Simulation summary

Crystal & Space group & Theory & Result \\
\hline
Ag1 Co4 Ga5 & P4/mmm & DFT (r2SCAN) & formation energy from the elements -0.12 eV per atom \\
Br6 Mn1 Na1 Tl2 & P$\bar{1}$ & r²SCAN+U+rVV10 & energy above the convex hull 76 meV per atom; density 5.39 g/cc; formation energy E$_{f}$ calculated with spin–orbit coupling (SOC) -1.040 eV per atom \\
SrCaPdO3 & Imm2 & DFT (r2SCAN) & mean Bader atomic volume of strontium 15.7 Å3; mean Bader atomic volume of calcium 12.1 Å3; mean Bader atomic volume of palladium 15.9 Å3; mean Bader atomic volume of oxygen 13.6 Å3 \\
Ga1 Rh1 Zr1 & P$\bar{6}$2m & DFT (r2SCAN) & intensity reflection coefficient at 450 nm 53 %; intensity reflection coefficient at 550 nm 54 %; intensity reflection coefficient at 633 nm 50 %; intensity reflection coefficient at 650 nm 49 % \\